Computed values

Crystal	Space group	Theory	Result
Tl2HfSe3	P21/m	DFT (r2SCAN)	electronic contribution to the dielectric constant 9.31
CaNiBN	P4/nmm	r²SCAN+rVV10	total magnetic moment per atom 0.00 μB/atom
SrCuAs	P63/mmc	DFT (r2SCAN)	total magnetic moment per atom 0.00 μB/atom
W3O6(BO3)2	Cm	DFT (r2SCAN)	total magnetic moment per atom 0.00 μB/atom